Computed values

## α-cristobalite SiO2(101) with 4.9 single silanols per nm², reaction O-Mo(NMe2)3* → O-MoH(NMe2)2* + MeN=CH2 (β-hydride elimination; following O-H* + Mo(NMe2)4 → O-Mo(NMe2)3* + HNMe2; the grafted Mo is bonded to one O of the surface), 1.63 nm² cell
r2SCAN+rVV10 results
ZPVE correction to the activation barrier: -0.11 eV

## otherwise hydrogen-covered silicon (111) surface, reaction GeH4(g) → GeH3* + H* (dissociative adsorption) at two neighbouring top atoms (bare Si and bare Si), A = 1.15 nm² per surface cell
r2SCAN+rVV10 results
ZPE shift of the forward reaction barrier, from the adsorbed state: -0.01 eV
ZPE correction to the apparent activation barrier, measured from the separated reactants: -0.02 eV
ZPE shift of the initial-state adsorption energy (before reaction): -0.01 eV
change in zero-point energy from the separated reactants to the product: 0.05 eV